{"formula": "intermetallic BaCaSr₂Au₈", "sg": "#12", "xc": "BEEF-vdW", "remark": "doubtful: it includes the strain energy of another functional's geometry", "E_mix (ref. BaSrAu₄ and CaSrAu₄, both Immm) [meV/atom]": 8.082}